Computed values

gaseous chlorine trifluoride (ClF3), Cl atom (bonded to 3 F), isolated-molecule calculation / r2SCAN+rVV10 / shortest bond length Cl-F 1.61 Å / longest bond length Cl-F 1.71 Å